Crystal; Space group; Case; Functional; Remark; Result
HfOsAs (hafnium osmium arsenide); P-62m, hexagonal; (10-10) slab, film 22.5 angstroms in thickness; MACE-MPA-0 (machine-learned potential); -; surface energy per unit area 1.87 J m-2
TaAu5; P4/mmm; neutral Ta vacancy, 24-atom cell, Au-rich; DFT-PBEsol; -; E_form 1.40 eV
LaH2Cl; R-3m, rhombohedral; two-dimensional crystal, 2L; rVV10; -; effective mass of electrons 2.03 m₀
intermetallic Nb5Cu(110); P4/mmm, tetragonal; film 4.7 angstroms in thickness; GAM; doubtful: it includes the strain energy of another functional's geometry; surface energy per unit area 2.55 J m-2
NbSn2S4Se2; C2/m, monoclinic; two-dimensional crystal, 1-layer; HSE06+D3(BJ); doubtful: it includes the strain energy of another functional's geometry; E_f -0.53 eV atom⁻¹
chalcopyrite-type CuPN2; -; B-for-P substitution (B_P), substituted fraction x = 1/8; DFT (r2SCAN); -; "total spin magnetic moment of the cell 2 μB; maximum local spin moment 0.255 μB"
Ta2Se9 (tantalum selenide); P-1, triclinic; -; r2SCAN+D3(BJ)-ATM; -; "calculated maximum bandgap in the neighbourhood of the Fermi energy 0.720 eV; calculated energy of the lowest unoccupied state relative to the highest occupied state 0.720 eV"
intermetallic Sc3NiAu2; P-3m1, trigonal; Pt-for-Au substitution (Pt_Au) (site 3 of 3), 8.33% Pt doping; DFT (r2SCAN); -; N(E) within ~0.4 eV of E_F 0.675 states/eV per atom
intermetallic V4CoRu3; Im-3m, cubic; -; PET-OMat-S (machine-learned potential); -; mean atomic volume 13.3 Å^3/atom
Li2PbF6 (lithium lead fluoride); R3, rhombohedral; neutral interstitial Li (Li_i), cell size N_atoms = 36; r2SCAN+rVV10; -; "total spin magnetic moment of the cell 1 μB; maximum local spin moment 0.216 μB"
intermetallic Ba3Ru4Ga4; I-42m, tetragonal; neutral vacant Ru site (Va_Ru), cell size N_atoms = 33; DFT (r2SCAN); -; "mean outward NN displacement Δr around the defect 0.139 angstrom; maximum change in position of a host atom 0.303 angstrom"
Ba2NiGe (barium nickel germanide); R3m, rhombohedral; -; mTASK; -; "N(E) within ~0.2 eV of E_F 0.727 states/eV per atom; average v_F 2.894 10⁵ m/s"
Ca3Ir4Si4; I-42m; -; optB88-vdW; -; N(E) within ~0.4 eV of E_F 0.389 states/eV per atom
Zr3O (zirconium oxide); R-3c, rhombohedral; -; hybrid DFT (HSE06); -; N(E) within ~0.4 eV of E_F 0.321 states/eV per atom
BaNbO3; P63/mmc; V substituting for Nb, 1 in 8; DFT (r2SCAN); -; "unit-cell edge length a 5.921 angstrom; unit-cell edge length c 9.576 angstrom; ⟨d⟩ from the doped site to its 6 NNs 2.081 angstrom; change in average atomic volume -0.131 %"
pyrite-type PdN2; -; neutral vacant Pd site (Va_Pd), in the palladium-rich limit, using a cell of 48 atoms; vdW-DF2; doubtful: it includes the strain energy of another functional's geometry; E_form -0.50 eV